SnCdNa2S4 (I-4, No. 82), (100) surface plane, d_slab = 9.7 Å / PBEsol / computed VBM–CBM gap 1.96 eV